Simulation summary

AlB3P3As (No. 6), Se at the As position, 1 in 8 | HSE06 hybrid DFT | theoretical largest E_g near the Fermi energy 0.863 eV | theoretical E_LUMO − E_HOMO 0.000 eV
Zn3Ga2Si3N8 (Cmm2), Al substituting for Zn (4-fold site), 1 in 6 | r2SCAN meta-GGA | theoretical largest E_g near the Fermi energy 0.933 eV | theoretical E_LUMO − E_HOMO 0.000 eV
Y2IrNi3Ga4 (No. 115), neutral Ga-on-Y antisite, 30-atom cell, from the pure elements | AM05 (remark: doubtful: it includes the strain energy of another functional's geometry) | E_f 2.92 eV
Si2GeSn (No. 24), P at the Si position (next to 2 Ge and 2 Si), 1 in 16 | r²SCAN+rVV10 | substitutional energy 0.43 eV
Sc3GeN (No. 127), (101) surface plane, 3.5 Å film | HSE06 hybrid DFT (remark: doubtful: this k-mesh is coarse for a metal) | electron affinity χ 2.46 eV
Ta3Ag2 (No. 139) | DFT (PBEsol) | near-Fermi-level density of states (DOS, window half-width ≈ 0.2 eV) 0.587 states/eV per atom | modulus of rigidity (Hill average) 73.73 GPa | VRH Young's modulus 194.7 GPa | elastic stiffness coefficient c11 248.5 GPa | elastic stiffness coefficient c12 167.4 GPa | elastic stiffness coefficient c13 137.2 GPa
BaCu (No. 166) | DFT (PBEsol) | near-Fermi-level density of states (DOS, window half-width ≈ 0.2 eV) 0.661 states/eV per atom | average Fermi velocity 3.618 10⁵ m/s
LaHfSbO6 (No. 149), (11-20) surface plane, 5.4 Å film | HSE06 hybrid DFT | theoretical band-gap energy 4.24 eV
VIrCoGa (No. 216), neutral missing Ga atom, 32-atom cell, from the pure elements | MACE-MPA-0 (machine-learned potential) | E_f 1.69 eV
Ca3Cu2O4Br2 (No. 139) | HSE06+D3(BJ) | near-Fermi-level density of states (DOS, window half-width ≈ 0.4 eV) 0.112 states/eV per atom
LuAuAl (No. 157), neutral missing Lu atom, 27-atom cell | HSE06 hybrid DFT | near-Fermi-level density of states (DOS, window half-width ≈ 0.4 eV) 0.425 states/eV per atom
In2Al2AsSb3 (No. 8), neutral As-on-In antisite (site 1 of 4), 48-atom cell, from the pure elements | SCAN+rVV10 (remark: doubtful: it includes the strain energy of another functional's geometry) | E_f 1.36 eV
Ti2TaSb (P42/mmc), neutral Ti-on-Sb antisite, 32-atom cell, from the pure elements | DFT (PBEsol) | E_f 1.03 eV
CdZn4Te5 (I-4), neutral Te interstitial, 30-atom cell, from the pure elements | DFT (PBEsol) | E_f 2.24 eV
ZrTiPd14 (No. 123), neutral missing Pd atom (site 5 of 5), 32-atom cell, from the pure elements | MACE-MPA-0 (machine-learned potential) | E_f 1.63 eV
D011 NiAl3 | DFT (PBEsol) | volume per atom 14.4 A^3/atom
Zn6SSe5 (Pmm2), neutral Se vacancy (site 3 of 3), 24-atom cell | DFT-LDA | theoretical largest E_g near the Fermi energy 0.902 eV | theoretical E_LUMO − E_HOMO 0.902 eV
HfRuPdGa (I-4m2) | r²SCAN+rVV10 | volume per atom 15.4 A^3/atom
AgTlO2 (R-3m), (11-20) surface, 12.0 Å film | HSE03 | electron affinity χ 5.14 eV
AgGaP2Se6 (No. 163) | HSE12 | theoretical band-gap energy 1.82 eV [observed: AgGaP2Se6 (β, trigonal): band gap 1.91 eV]
ZrB2, (10-11) film, about 13 Å thick, with Ti for the outermost Zr | HSE06 hybrid DFT | near-Fermi-level density of states (DOS, window half-width ≈ 0.2 eV) 0.168 states/eV per atom
LaSeO (No. 64) | vdW-DF2 (remark: doubtful) | harmonic mean of the directional hole effective masses 0.508 m_0
PdAl2, (110) film, about 15 Å thick, with Cd for the outermost Al | r2SCAN meta-GGA (remark: doubtful) | near-Fermi-level density of states (DOS, window half-width ≈ 0.2 eV) 0.420 states/eV per atom
PbC4O4 (I41/amd), neutral O interstitial, 36-atom cell | r2SCAN meta-GGA (remark: doubtful) | theoretical largest E_g near the Fermi energy 2.146 eV
PdPtNi4B2 (Amm2) | DFT (PBEsol) | E_f -0.27 eV atom⁻¹
Ba2Au4In3Sb (No. 115), neutral missing Au atom (site 1 of 3), 30-atom cell, from the pure elements | PET-OMAD-S (machine-learned potential) | E_f 0.79 eV
TaMnIr2 (No. 123), Pt at the Ir position, 1 in 16 | r2SCAN meta-GGA | lattice constant a 4.043 Å | unit-cell parameter c 3.652 Å | average of the 12 shortest interatomic distances from the doping site 2.781 Å | per-atom volume change ΔV/V_0 0.114 %
HfTiSe3Te (No. 11), Ta at the Ti position, 1 in 4 | r²SCAN+D3(BJ) | lattice constant a 6.408 Å | cell parameter along the b axis 3.690 Å | unit-cell parameter c 12.68 Å | average of the 6 shortest interatomic distances from the doping site 2.604 Å | per-atom volume change ΔV/V_0 0.201 %
Y4Ir2Pd (R-3m), Zr substituting for Y (7-fold site), 1 in 16 | HSE06 hybrid DFT | substitutional energy 0.22 eV
MgPt2Ni (No. 139), (100) surface plane, 7.8 Å film | HSE06 hybrid DFT | workfunction 4.24 eV
SrY2Ni4Ga2 (C2/m), neutral Ni vacancy (9-fold site), 27-atom cell, from the pure elements | HSE06 hybrid DFT (remark: doubtful: it includes the strain energy of another functional's geometry) | E_f 1.44 eV
Zr6VNiO2 (Amm2) | r2SCAN meta-GGA | mean separation ⟨d⟩ between vanadium and its 6 closest neighbors 2.755 Å